Computed values

Within r2SCAN, CaMg4NbO6 (C2/m, monoclinic) is found to have an average DOS within approximately ±0.4 eV of the Fermi level of 0.391 states/eV per atom and a formation energy referenced to the C2/m phases of Mg5NbO6 and Ca5NbO6 of 3.310 meV per atom.

Within r2SCAN, Pd(Cu) in ScAuCuGa (F-43m, cubic) (site fraction 1/8) is found to have an average DOS within approximately ±0.4 eV of the Fermi level of 0.365 states/eV per atom.

Bi(Sn) (site 2 of 2) in MgSn4Se5 (C2/m, monoclinic) (site fraction 1/12) was studied in optB88-vdW, where its average DOS within approximately ±0.4 eV of the Fermi level equals 0.188 states/eV per atom.

Kr(i)^{0} in Sn2GeTe4 (P-1, triclinic) (35-atom supercell) was studied in r2SCAN+rVV10+SOC, where its average DOS within approximately ±0.4 eV of the Fermi level equals 0.402 states/eV per atom.